Simulation summary

tetragonal Bi4Sc5S (I4/mmm) | SevenNet-0 (machine-learned potential) (remark: without LO-TO splitting) | highest optical phonon frequency at Γ 339 cm^-1